Q: What does revPBE give for the (010) face of In2Sn [C2/m] (8.4-Å-thick slab) (remark: doubtful: it includes the strain energy of another functional's geometry)?
A: The surface energy is 0.27 J/m2.

Q: What does PBE+D3(BJ) give for an atomically thin sheet of ordered In0.5Ga0.5S0.5Se0.5 [R3m] (1L)?
A: The hole mass (harmonic mean over directions) is 0.289 m_e.

Q: What does PBE+D3(BJ) give for a sheet of Bi2SSeTe [R3m] (3 layers)?
A: The theoretical smallest direct gap is 0.236 eV.

Task: estimate the r2SCAN+D3(BJ) result for delta-gallium selenide [P63mc] (remark: doubtful: it includes the strain energy of another functional's geometry).
Answer: energy of formation -0.69 eV/atom
In experiments on GaSe (phase not stated), the formation enthalpy is -146.4 kJ/mol (298 K).

Task: estimate the PBEsol result for Bi_Ge in GeSi2N4 [Imma] (on 1 of 4 sublattice sites).
Answer: lattice constant a 5.681 Å, lattice constant b 5.718 Å, lattice constant c 8.042 Å, mean distance from the doped site to its 6 nearest neighbours 2.183 Å and change in volume per atom 5.455 %

Task: estimate the PBE result for BaCo2AsPO8 [R3].
Answer: volume 13.1 Å³/atom

Q: What does PBEsol give for the (010) face of Cd3SeTe2 [Imm2] (13.5-Å-thick slab)?
A: The ionization energy is 5.33 eV.

Q: What does rSCAN give for AgPb3 [Fm-3m]?
A: The volume is 27.7 Å³/atom.